First-principles data

Bi1 C1 Ca1 F1 O4 (Pca2$_{1}$, orthorhombic) | hybrid DFT (HSE06) | calculated E$_{g}$ (direct): 4.16 eV
hexagonal WSi2 (P6222) | hybrid DFT (HSE06) | calculated E$_{g}$ (direct): 1.15 eV
silicon nitride (C2/m, monoclinic) | hybrid DFT (HSE06) | calculated E$_{g}$ (direct): 4.96 eV [experimental value: Si3N4 (c (cubic), Fd-3m): band gap 4.8 eV]
bismuth(III) oxide (R$\bar{3}$, rhombohedral) | hybrid DFT (HSE06) | calculated E$_{g}$ (direct): 3.56 eV [experimental value: Bi2O3 (β, tetragonal, P-421c): band gap 2.58 eV]